DFT results

compound  symmetry  system  measured  theory  remark  result
monoclinic Fe2NiSb2  C2/m, no. 12  -  -  r²SCAN  -  V/N 16.9 Å³ per atom
Al8OsW11O48  P2  -  -  r²SCAN  -  density 5.09 g/cm^3; energy relative to competing phases 32 meV atom⁻¹; cohesive energy of the solid 6.34 eV/atom
Hf4ReOs3  Im-3m  (211) surface  -  r2SCAN+rVV10  -  γ_surf 3.49 J/m2
rhombohedral Sc2WAl3  R-3m, no. 166  -  -  r²SCAN  the magnetic order is undecided  net magnetic moment μ 0.00 Bohr magnetons per atom
Sc6Ti20WC26  Fm-3m  (100) surface  -  r²SCAN  -  γ_surf 1.59 J/m2
orthorhombic CsTmCdTe3  Cmcm, no. 63  point defect H_i  -  the study of a defect in HSE06 (with r2SCAN+rVV10's lattice and size correction)  4f levels left out  defect acceptor charge transition level (CTL) relative to EV from the HSE06 hybrid functional 1.07 eV; deepest defect level from the nearest band edge (HSE06) 1.07 eV; interstitial H donor level below the CBM (HSE06) 1.14 eV; H⁺ interstitial formation energy at the valence band edge with respect to gas-phase H2 (HSE06 hybrid functional) 0.98 eV
tetragonal Sr4Hf3O10  I4/mmm, no. 139  -  -  HSE06  -  theoretical smallest direct gap 5.53 eV; theoretical electronic band gap Eg with SOC included 5.27 eV
monoclinic Pb15NiS32(20-1) surface  C2, no. 5  nonmagnetic calculation  -  r²SCAN  -  γ_surf 0.33 J/m2
tetragonal Li2MgC3  P-4n2, no. 118  -  -  r2SCAN, averaged at 300 K, over all directions  -  average hole effective mass 0.73 m_e
orthorhombic Ti3Ru6AlGe2  Immm, no. 71  -  -  r²SCAN  -  V/N 13.8 Å³ per atom
orthorhombic CoNi9  Cmcm, no. 63  -  Co0.1Ni0.9 (alloy, fcc, Fm-3m): saturation moment per atom = 0.712 μB (298 K)  r²SCAN  -  net magnetic moment μ 0.85 Bohr magnetons per atom
La6AgBi5  C2/m  -  -  r²SCAN  -  V/N 36.2 Å³ per atom